Crystal & Symmetry & Method & Volume per atom [Å^3/atom] \\
\hline
MoSi2-type Ti$_{2}$Zn & I4/mmm & DFT-PBE & 16 \\